{"compound": "isolated ZnO(0001) slab of 6 cation planes built from the P6_3mc wurtzite phase", "system": "bare, faces named by its polarization as cut", "method": "r²SCAN+rVV10", "remark": "not checked against measurements; the film left that phase as it relaxed, and what it became depends on the search", "slab energy in excess of the bulk crystal divided by the total area of both surfaces [J/m2]": 1.850, "relative energy (bulk P63mc wurtzite taken as zero) [meV per cation]": 347.9, "vacuum-level shift on going from the negatively to the positively polarised face [eV]": 0.00}
{"compound": "adsorbed CCHCHCHC on Ru(0001) with preadsorbed N at 3.9 atoms/nm²", "system": "1.02 nm² cell", "method": "r²SCAN+rVV10//rev-vdW-DF2", "remark": "the same calculation in rev-vdW-DF2 missed its lab check on clean surfaces; the layer rearranges into a higher form than its reference, and a lower one may exist; the search may have missed a lower arrangement of the layer", "formation energy relative to CH4(g) and H2(g) [eV]": 5.38, "change in E_ads with respect to the pristine surface (positive = less strongly bound) [eV]": 1.11}
{"compound": "Σ51 (772)[1-10] symmetric tilt grain boundary in bcc Mo", "method": "PBEsol + Landauer transport", "remark": "the same calculation in r2SCAN missed its lab check", "resistance–area product (RA) [fΩ m²]": 0.846, "average probability of electron reflection [%]": 50.8, "Landauer conductance per unit area [×10¹⁵ S/m²]": 0.6002}
{"compound": "Fe(OH)4²⁻ ion in water solution", "system": "tetrahedral, quintet", "method": "ωB97M-V/SMD//B3LYP-D4 with 12 explicit outer waters", "average total charge on the outer waters (IAO analysis) [e]": -0.84}
{"compound": "sphalerite-type ZnO with Sr occupying 16.7% of the cation sublattice", "system": "stress-free, one quasi-random Zn40Sr8O48 cell", "method": "LDA", "remark": "not checked against measurements", "ΔE vs. wurtzite (B4) [meV per formula unit]": 27.3}
{"compound": "gas-phase dissociative ionization e⁻ + AlMe(OEt) → Al(OEt) + CH3⁺ + 2 e⁻", "method": "ωB97M-V//ωB97X-D3(BJ)", "remark": "not checked against measurements", "thermodynamic energy threshold E_thr at 0 K [eV]": 10.97}
{"compound": "diamond-cubic Ge", "system": "Mn_i, in the growth that favours it most, with chemical potentials relative to the elements of -0.45 eV for Mn", "method": "r²SCAN with HSE06 band edges", "remark": "an unsure finite-size correction; a lower state may be missing; not checked against measurements", "defect formation energy ΔHD,q (q = +2, EF = EV) [eV]": 1.81, "defect formation energy ΔHD,q (q = +1, EF = EV) [eV]": 2.10, "defect formation energy ΔHD,q (q = 0, EF = EV) [eV]": 2.81, "formation energy with the Fermi level at midgap [eV]": 2.48}
{"compound": "β-Si3N4(0001) with surface group densities of 6.0 nm⁻² for NH2 and 6.0 nm⁻² for NH", "system": "etch step (*N)2(*NH)Si(SH) + HF(g) → (*N)2(*NH)SiF + H2S(g) (HF replacing SH), 1.50 nm² cell", "method": "HSE06-D3(BJ)//r²SCAN+rVV10", "remark": "r2SCAN+rVV10 missed its lab check on barriers", "activation energy Ea with respect to the adsorbed reactant state [eV]": 1.96, "transition-state energy minus the sum of the isolated reactant energies [eV]": 1.52, "Ea,rev (from adsorbed products) [eV]": 2.55}
{"compound": "HF + Ge(OH)3(OSiH3) reaction yielding SiH3(OH) + GeF(OH)3 in water", "system": "undissociated molecules at 1 mol/L in pure water, no explicit solvent", "method": "PBE0-D3(BJ)/SMD//B3LYP-D4", "remark": "checked against only a few measurements; the continuum hydrates HF too weakly", "ΔG of reaction (25 °C) [kJ/mol]": -20.3}
{"compound": "gas-phase reaction Zr(NMe2)3(NEtMe) → Zr(NMe2)2(NEtMe) + NMe2", "method": "PBE0-D3(BJ)", "remark": "not checked against measurements", "DH_298 (bond dissociation enthalpy) [kJ/mol]": 355.0, "entropy of reaction at 298 K and 1 bar [J/(mol K)]": 198}
{"compound": "the aqueous equilibrium [Pb(H2O)6]²⁺ + H3SiO4⁻ ⇌ [Pb(H3SiO4)(H2O)3]⁺ + 3 H2O", "system": "ligand, in any protonation state: silicate", "method": "LC-ωPBE-D3(BJ)/SMD//B3LYP-D4 with no outer waters", "remark": "the same calculation in ωB97M-V/SMD missed its lab check; the method's mean absolute error on like measurements is 8.8 log units", "base-10 logarithm of the binding constant K at 25 °C": 13.8}
{"compound": "gas-phase dissociation Mg(vinyl)Cl⁺ → MgCl + C2H3⁺", "method": "ωB97M-V//ωB97X-D3(BJ)", "remark": "not checked against measurements", "dissociation energy at 0 K [eV]": 2.58}